DFT results

compound & space group & system & expt. & functional & theoretical band gap [eV] \\
\hline
WMo3S8 & No. 187 & (0001) in-plane biaxial strain of +1% & - & HSE06@PBE & 1.24 \\
ferroelectric lithium metaniobate & - & (0001) in-plane biaxial strain of +1.5% & unstrained LiNbO3 (R3c): band gap 4.19 eV (ultraviolet reflectivity) & HSE06@PBE & 5.42 \\
rutile (titanium(IV) oxide) & - & at 4.5 GPa & TiO2 (rutile, P42/mnm) at ambient pressure: band gap 3.0 eV & GW (G0W0@PBE) & 3.12 \\
InAl2Sb3 & No. 156 & keeping the InGa2Sb3 lattice & - & DFT-PBE & 0.44 \\
rock-salt zirconium(III) nitride & - & uniaxial ε_[110] = +2%, ε_⊥ = 0 & unstrained ZrN (NaCl type, Fm-3m): band gap 0 eV (a metal, no gap) & DFT-PBE & 0.00 \\
Mo2S3Te & No. 156 & (0001) in-plane biaxial strain of -3% & - & HSE06@PBE & 1.13 \\
hexagonal yttrium monoaluminate & No. 194 & - & - & GW (G0W0@PBE) & 5.60 \\
CdIn2GeO6 & No. 187 & at 7.5 GPa & - & r2SCAN+rVV10 & 0.00 \\
PtPd2Ni3Si3 & No. 6 & under biaxial strain of +2% in the (001) plane, other dimensions fixed & - & optB88-vdW & 0.00 \\
zinc metasilicate (ZnSiO3) & No. 8 & - & - & HSE06@PBE & 2.97 \\
Ca2OCl2 & No. 65 & - & - & HSE06@PBE & 5.55 \\
Ti3SnO8 & No. 12 & - & - & HSEsol & 3.23 \\
CdZnO2 & No. 156 & - & - & DFT-HSE06 & 0.98 \\
InGa3Al2N6 & Cm & +1% uniaxial strain along [100] & - & DFT-PBEsol & 1.69 \\
CuIn4AuSn4 & C2 & +1.5% biaxial strain in the (001) plane, other dimensions held & - & SCAN & 0.00 \\
Zn2SiGeP4 & No. 7 & - & - & HSE06@PBE & 1.78 \\